formula & space group & functional & worst-axis resistivity scaling figure of merit ρ$_0$ × λ [×10⁻¹⁶ Ω m²] \\
\hline
rhombohedral Mg$_3$Ni$_2$ & R$\bar{3}$ & r2SCAN & 16.4 \\
tetragonal LaNiCuSn$_2$ & P4/nmm & r2SCAN & 24.6 \\